Calculated properties

Crystal; Space group; Case; Method; Remark; M_tot per cell [μ_B]; Maximum local spin moment [μ_B]
In2AlPAs2; Cm; neutral In vacancy, 30-atom cell; PBEsol; doubtful; 0.247; 0.044
Al3As3In2Sb2; Cm, No. 8; Sn_Sb defect (next to 1 Al and 3 In), sublattice concentration 1/6; HSEsol; doubtful; 0.000; 0.000